Simulation summary

1. Sc3MgSi in I4/mcm: r²SCAN density 2.88 g/cm³, energy above competing phases 125 meV/atom, cohesive energy 4.02 eV/atom, states at Fermi level 0.75 per eV per atom
2. ilmenite SnTiO3: r2SCAN+rVV10 volume 15 Å³/atom
3. monoclinic PtLa2O5 in C2/c, monoclinic: r²SCAN calculated band gap 1.5 eV
4. rhombohedral Al2Zr5C3 in R-3m, rhombohedral: r²SCAN net magnetic moment 0.0 μB/atom